| Crystal | Space group | Case | Method | Remark | Result |
|---|---|---|---|---|---|
| β-Si3N4(0001) with surface densities of 6.0 nm⁻² for NH2 and 6.0 nm⁻² for NH | - | band of the antisymmetric Si-N stretch of NH bonded to two Si (one mode per cell) at the reacting site after the step N-H* + SiHCl3 → N-SiHCl2* + HCl, 1.5 nm² surface cell | rev-vdW-DF2 | such values missed their lab check in r2SCAN+rVV10; the product may have lower forms | band position (harmonic approximation) 972 cm^-1 |
| α-cristobalite SiO2(101) with 4.9 single silanols per nm² | - | band of the O-H stretch of weakly hydrogen-bonded OH bonded to Si (the lower in wavenumber of 2 such; 2 modes per cell) at the reacting site before the step O-H* + SiMe3(NC4H8) → O-SiMe2(NC4H8)* + CH4, 1.6 nm² cell | PBEsol | such values missed their lab check in r2SCAN+rVV10 | ω_harm (intensity-weighted mean) 3492 cm^-1 |
| bare Si(001)-2×1 | - | band of the Si-Ge stretch of GeH3 bonded to Si (mixed with the motion of the slab's own bonds; one mode per cell) at the reacting site after the step GeH4(g) → GeH3* + H* (at the two atoms of one dimer (bare Si and bare Si)), 2.4 nm² surface cell | rev-vdW-DF2 | the product may have lower forms | band position (harmonic approximation) 403 cm^-1 |
| amorphous InGaZnO4 with 6.9 OH/nm² | - | band of the bend of OH bonded to Hf and In (the higher in wavenumber of 2 such; one mode per cell) at the reacting site after the step O-HfCl3* + H2O → O-HfCl2(OH)* + HCl (earlier: HfCl4 binds at O-H and loses Cl as HCl), 1.2 nm² surface cell | rev-vdW-DF2 | such values missed their lab check in r2SCAN+rVV10; one small patch, and a learned potential made the glass; other bonds also changed, which the equation doesn't show; the product may have lower forms | band position (harmonic approximation) 860 cm^-1 |
| C | Fd-3m | defect pair of a substitutional arsenic atom and a carbon interstitial, charge -1, Cs symmetry, local vibrational mode: the highest of 5 found about its light atoms, mainly a stretch of C-C | r²SCAN | the defect has a further local mode, which wasn't calculated | harmonic wavenumber ν̃ 1860 cm^-1; ω_harm (¹²C → ¹³C at the defect's C) 1818 cm^-1; ω_harm (¹²C → ¹³C at one C 1.33 Å from defect C) 1837 cm^-1 |
| ZnO (zinc oxide) | - | defect pair of zinc-site silver and zinc-site silicon, charge +1, C1 symmetry, local vibrational mode: the 3rd highest of 5 | PBEsol at r²SCAN's lattice | its lab check passed, but had no case like this | harmonic wavenumber ν̃ 791 cm^-1 |
| Ge(111):H with one H on every atop site | - | band of the antisymmetric C-H stretch of CH3 bonded to Si (6 modes per cell) at the reacting site after the step Ge-H* + SiMe3(NMe2) → Ge-SiMe3* + HNMe2, 1.2 nm² surface cell | rev-vdW-DF2 | the product may have lower forms | ω_harm (intensity-weighted mean) 3004 cm^-1 |
| clean Mo(110) | - | band of the antisymmetric N-C stretch of CH bonded to two C and N (mixed with the rock of CH3 bonded to C; C-C stretch of CH3 bonded to C; one mode per cell) at the reacting site after the step SiH3(NiPr2) → SiH3* + NiPr2*, 1.1 nm² surface cell | r²SCAN+rVV10 | such values missed their lab check in r2SCAN+rVV10; the product may have lower forms | band position (harmonic approximation) 953 cm^-1; harmonic frequency ω of the deuterated analog (D for H) 786 cm^-1 |
| GaN (gallium nitride) | - | defect pair of gallium-site silicon and a vacant gallium site, charge -1, C1 symmetry, local vibrational mode: the highest of 6 found about its light atoms, mainly a stretch of N-Si | r²SCAN | the defect has a further local mode, which wasn't calculated | harmonic wavenumber ν̃ 935 cm^-1; harmonic frequency with the defect's ²⁸Si replaced by ³⁰Si 928 cm^-1; harmonic vibrational frequency with one ¹⁴N atom 1.69 Å from the defect's Si replaced by ¹⁵N 912 cm^-1 |
| clean Ru(0001) | - | band of the symmetric Ru-N stretch of N bonded to two C and two Ru (mixed with the motion of the slab's own bonds; one mode per cell) at the reacting site before the step SiMe3* → SiMe2* + Me* (earlier: SiMe3(NMe2) dissociates at its bond to NMe2), 1.0 nm² surface cell | PBEsol | such values missed their lab check in r2SCAN+rVV10 | band position (harmonic approximation) 309 cm^-1 |
| hydroxylated α-Al2O3(0001) with a bridging OH density of 15.3 nm⁻² | - | band of the bend of OH bonded to two Al and Ru (the 3rd highest in wavenumber of 3 such; 2 modes per cell) at the reacting site after the step O-H* + Ru(EtCp)2 → O-Ru(EtCp)* + EtCpH, 1.4 nm² surface cell | r²SCAN+rVV10 | such values missed their lab check in r2SCAN+rVV10; the product may have lower forms | ω_harm (intensity-weighted mean) 891 cm^-1 |
| H:Si0.5Ge0.5(100)-2×1 with both atoms of every dimer singly H-terminated | - | band of the torsion of CH3 bonded to C (mixed with the motion of the slab's own bonds; one mode per cell) at the reacting site after the step Si-H* + Hf(NEtMe)4 → Si-Hf(NEtMe)3* + HNEtMe, 1.2 nm² surface cell | r²SCAN+rVV10 | one random arrangement of the alloy; the product may have lower forms; less sure, as it couples to atoms that were held | band position (harmonic approximation) 324 cm^-1; harmonic frequency ω of the deuterated analog (D for H) 251 cm^-1 |
| hydroxylated monoclinic HfO2(001) (bridging OH density 7.6 nm⁻²) | - | band of the O-H stretch of hydrogen-bonded OH bonded to two Hf (the lower in wavenumber of 2 such; one mode per cell) at the reacting site after the step O-H* + O-HfCl3* → (O)2HfCl2* + HCl (earlier: HfCl4 binds at O-H and loses Cl as HCl; one surface proton had also moved), 1.1 nm² surface cell | PBEsol | such values missed their lab check in r2SCAN+rVV10; the product may have lower forms | band position (harmonic approximation) 2588 cm^-1 |
| 4H-SiC | - | defect pair of a silicon-on-carbon antisite defect and a silicon-on-carbon antisite defect, 4H polytype, charge 0, Cs symmetry, local vibrational mode: the 3rd highest of 5, in a phonon gap | HSE06 at r²SCAN's lattice | its lab check passed, but had no case like this | harmonic wavenumber ν̃ 675 cm^-1 |
| 2H-MoS2 | P6_3/mmc | defect pair of sulfur-site nitrogen and molybdenum-site niobium, 2H polytype, at the measured lattice, charge -1, Cs symmetry, local vibrational mode: the 3rd highest of 4 | RPBE | - | harmonic wavenumber ν̃ 525 cm^-1 |
| rutile GeO2 | P42/mnm | As on Ge's site next to Si on Ge's site, charge -1, C2v symmetry, local vibrational mode: the only one, in a phonon gap | PBEsol at r²SCAN's lattice | its lab check passed, but had no case like this; may lie within the host's longitudinal optical band | harmonic wavenumber ν̃ 476 cm^-1 |
| GaAs (gallium arsenide) | - | defect pair of arsenic-site sulfur and gallium-site silicon, charge 0, C3v symmetry, local vibrational mode: the 2nd highest of 3, shared by the defect's S and Si, 2-fold degenerate | HSE06 at r²SCAN's lattice | - | harmonic vibrational frequency (64-site supercell, single k-point) 329 cm^-1 |
| monoclinic ZrO2 | - | defect pair of zirconium-site magnesium and oxygen-site nitrogen, charge +3, at a 3-fold site of O, C1 symmetry, local vibrational mode: the 3rd highest of 3 | r²SCAN | its lab check passed, but had no case like this | harmonic wavenumber ν̃ 862 cm^-1; localised-mode wavenumber in the harmonic approximation for ¹⁵N rather than ¹⁴N on the defect's N site 858 cm^-1 |
| hexagonal La2O3 | P-3m1 | defect pair of lanthanum-site hafnium and a hydrogen interstitial, charge 0, at a 4-fold site of O, Cs symmetry, local vibrational mode: the highest of 5 | HSE06 at r²SCAN's lattice | - | harmonic vibrational frequency (70-site supercell, single k-point) 1100 cm^-1 |
| clean W(110) | - | band of the skeletal bend at C bonded to three C and Ru (the 3rd highest in wavenumber of 3 such; 2 modes per cell) at the reacting site after the step Ru(dmbd)(CO)3 → Ru(dmbd)(CO)2* + CO* (dmbd = 2,3-dimethylbutadiene), 1.1 nm² surface cell | rev-vdW-DF2 | such values missed their lab check in r2SCAN+rVV10; the product may have lower forms | ω_harm (intensity-weighted mean) 430 cm^-1 |
| clean Al(111) | - | band of the skeletal bend at CH bonded to two C (mixed with the skeletal bend at CH bonded to Al and two C; the lower in wavenumber of 2 such; one mode per cell) at the reacting site after the step RuCp2 → Ru(C5H5)* + C5H5*, 1.1 nm² surface cell | r²SCAN+rVV10 | such values missed their lab check in r2SCAN+rVV10; the product may have lower forms | band position (harmonic approximation) 591 cm^-1; harmonic frequency ω of the deuterated analog (D for H) 530 cm^-1 |